DFT results

Mg6SbPN2 [P4/mmm]; r2SCAN; net magnetic moment: 0.00 μB per atom
Fe3Zr3SiP2 [P-62m, #189], hydrogen interstitial; r2SCAN; binding energy of one added H atom: -0.29 eV; volume that one added H atom takes up: 1.7 Å³; change of the cell's net moment with one H atom added: 0.04 μB
Hf2Dy2O7 [Fd-3m, #227], (1 1 1) slab; r2SCAN (remark: may be polar); surface energy: 1.61 J/m²
Pt3Rh3Ni2 [Im-3m, #229], (1 1 0) slab; r2SCAN; surface energy: 2.27 J/m²
HfSc2MgSe6 [R3, #146], neutral vacancy on the selenium sublattice, Se-rich growth conditions; r2SCAN; formation energy: 4.21 eV
Sn4Cd4AgRh4Li3 [P-42m, #111]; r2SCAN+rVV10; shear modulus: 33 GPa; Young's modulus: 89 GPa
InBiO2F2 [Pbcm, #57]; r2SCAN+rVV10; volume: 13.5 Å³ per atom
Lu2MgHfO6 [P21/c], (111) surface, against: GaAs; band alignment (HSE06, as a correction to r2SCAN); barrier for electrons from GaAs by HSE06: 2.71 eV; barrier for holes from GaAs by HSE06: 2.68 eV; limiting barrier from GaAs by HSE06 at the most stable face: 2.68 eV